DFT results

* monoclinic ordered W$_{0.5}$Mo$_{0.5}$O$_2$ (Cm), atomically thin sheet, 2-layer: PBEsol+U computed lowest direct band-gap energy E$_{dir}$ 1.591 eV
* rhombohedral GeSnSTe (R3m): GGA-PBE V/N 27 Å^3/atom
* tetragonal LiMg$_6$GaO$_8$ (P4/mmm), neutral Ga-on-Mg antisite (Ga$_{\mathrm{Mg}}$) (site 3 of 3), periodic cell with 32 atoms: GGA-PBE computed largest eigenvalue gap in the neighborhood of the Fermi level 2.009 eV, computed energy of the lowest unoccupied state relative to the highest occupied state 0.000 eV
* rhombohedral ScZnInO$_4$ (R3m): SevenNet-0 (machine-learned potential) V/N 13 Å^3/atom
* O3-NaCoO2 (R-3m), (11-20) surface, 7.2 Å film: MACE-MPA-0 (machine-learned potential) surface energy 1.0 J m⁻²
* rhombohedral ScSbSeTe$_2$ (R3m): rVV10 ΔE$_f$ -0.7 eV per atom
* In3GaN4 (R3m), (11-20) surface, 3.4 Å film: GGA-PBEsol ionization energy 5.6 eV
* GeSiCSn (P3m1), neutral Sn vacancy (site 1 of 3), 36-atom cell: GGA-PBEsol density of states within about 0.4 eV of the Fermi energy 0.247 states/eV per atom
* AuCuSn2 (P-3m1): PET-OMat-S (machine-learned potential) (remark: without LO-TO splitting) highest optical phonon frequency at Γ 201 1/cm
* InB$_2$N$_3$, atomically thin sheet: HSE06@PBE ionization energy 6.0 eV
* cubic ordered Hf$_{0.5}$Ti$_{0.5}$W$_2$ (F$\bar{4}$3m): GGA-PBE length of lattice vector a 7.547 Å
* molybdenum ditelluride (MoTe$_2$), neutral vacant Te site (Va$_{\mathrm{Te}}$) in a sheet, tellurium-rich, 36 atoms/cell: GGA-PBEsol (remark: doubtful: it includes the strain energy of another functional's geometry) ΔE$_f$ 2.8 eV
* monoclinic Sc$_5$InN$_6$ (C2/m): mBJ computed band gap E$_g$ 1.6 eV
* tetragonal NbCrC (P4/nmm), (100)-oriented surface, 4.6 Å thin film: SevenNet-l3i5 (machine-learned potential) surface energy 3.0 J m⁻²
* BiSb$_3$Te$_6$, neutral Sb-on-Te antisite (Sb$_{\mathrm{Te}}$) (site 3 of 6) in a sheet, 20-atom cell, chemical potentials of the pure elements: GGA-PBEsol ΔE$_f$ 1.0 eV
* rhombohedral BaHfSbBi (R3m), neutral Ba-on-Hf antisite (Ba$_{\mathrm{Hf}}$), periodic cell with 28 atoms: GGA-PBE density of states within about 0.4 eV of the Fermi energy 0.333 states/eV per atom
* 2H-SiC (P63mc): revPBE computed largest eigenvalue gap in the neighborhood of the Fermi level 2.335 eV, computed energy of the lowest unoccupied state relative to the highest occupied state 2.335 eV [experiment: band gap = 3.2 eV (2H)]
* monoclinic ordered In$_{0.6}$Ga$_{0.4}$P (Cm), Pb replacing In (Pb$_{\mathrm{In}}$) (site 2 of 3), 1 in every 9 substituted: r2SCAN meta-GGA computed largest eigenvalue gap in the neighborhood of the Fermi level 0.738 eV, computed energy of the lowest unoccupied state relative to the highest occupied state 0.000 eV
* monoclinic SnGeC$_2$Si$_8$ (Cm): GGA-PBE avg. distance from Ge to its 4 NNs 2.475 Å, avg. distance from C to its 4 NNs 2.064 Å
* Pt4Ag (P-1): EAM (force field) V/N 15 Å^3/atom
* tetragonal HfTaB$_2$ (P4/mmm), N replacing B (N$_{\mathrm{B}}$) (next to 4 Hf and 2 Ta), 1 in every 16 substituted: r2SCAN meta-GGA (remark: doubtful) energy of substitution -3.4 eV
* GeSiN2O (Cc), (010) surface, 5.6 Å film: PBE+D3(BJ) electron affinity χ 4.3 eV
* CuInSnGeO6 (R3): MACE-MPA-0 (machine-learned potential) Hill shear modulus 46.60 GPa, Young's modulus (Voigt–Reuss–Hill average) 124.3 GPa, elastic stiffness constant C$_{11}$ 265.2 GPa, elastic stiffness constant C$_{12}$ 132.2 GPa, elastic stiffness constant C$_{13}$ 74.05 GPa, elastic stiffness constant C$_{33}$ 132.3 GPa
* rhombohedral Mg$_2$Sn$_2$As$_3$ (R3m), (11$\bar{2}$0)-oriented surface, 8.1 Å thin film: GGA-PBEsol electron affinity χ 4.1 eV